Computed values

[PET-OMAD corrected by PBEsol, by heating in classical dynamics] BeV2O6 (I4/mmm), temperature: 800: transition temperature Ttr for the first symmetry change of the mean structure (MD, DFT-corrected interatomic potential) = 75 K
[PET-MAD corrected by r2SCAN, by heating in classical dynamics] AlV2BO8 (I-4), temperature: 800: transition temperature Ttr for the first symmetry change of the mean structure (MD, DFT-corrected interatomic potential) = 125 K